* Ga2InSe3, 2D sheet: HSE06 hybrid DFT (remark: doubtful) IP 6.32 eV
* MgZnCl4 in C2/m, sheet, 1 layer: PBE+D3(BJ) IP 7.86 eV
* cinnabar-type cadmium(II) telluride, (10-10)-oriented surface, 9.1 Å film: DFT (PBEsol) IP 5.01 eV [measured: CdTe (phase not stated): ionisation energy 5.78 eV (photothreshold)]
* ordered AlP0.25As0.5Sb0.25 in Cm, (010)-oriented surface, 10.2 Å film: DFT-LDA IP 5.41 eV
* Cd2Hg3Se2Te3 in Cm, (010) surface, 9.2 Å film: r²SCAN+rVV10 IP 5.46 eV
* Sb2AsS2 in C2/m, (110)-oriented surface, 3.7 Å film: r2SCAN meta-GGA IP 5.03 eV
* quartz (silicon(IV) oxide) in P3121, (0001)-oriented surface, 9.2 Å film: DFT (PBEsol) IP 8.39 eV [measured: SiO2 (amorphous): ionisation energy 9.4 eV]
* HfZrO4 in Pmmn, (100) surface, 5.3 Å film: DFT-LDA IP 4.87 eV
* ordered In0.5Ga0.5P0.5Sb0.5 in R3m, (11-20)-oriented surface, 8.6 Å film: DFT (PBE) IP 4.80 eV
* Pb3SSeTe in P3m1, (11-20) surface, 4.4 Å film: DFT (PBEsol) IP 4.90 eV
* ordered MgI1.25Br0.75 in Cm, 2D sheet, 2 layers: PBE+D3 IP 6.43 eV
* wolframite indium orthotantalate in P2/c, (010)-oriented surface, 11.6 Å film: optB86b-vdW IP 7.16 eV
* hexagonal zinc monoselenide, (11-20)-oriented surface, 11.9 Å film: PBE+D3(BJ) IP 5.78 eV [measured: ZnSe (F-43m): ionisation energy 6.82 eV (vacuum-cleaved surface)]
* In2AlAs3 in P3m1, (11-20) surface, 8.5 Å film: DFT (PBE) IP 5.07 eV
* 1T-HfSe2 in P-3m1, sheet, 1 layer: DFT (PBE) IP 5.65 eV
* ordered SnS0.5Se1.5 in P21/m, 2D sheet, 3 layers: rev-vdW-DF2 (remark: doubtful) IP 6.25 eV